Simulation summary

* Ca2Ir3O8 (space group R-3m): DFT (r2SCAN) DOS at EF 0.23 per eV per atom
* Ca5Pt2Bi (space group I4/mcm): DFT (r2SCAN) DOS at EF 0.63 per eV per atom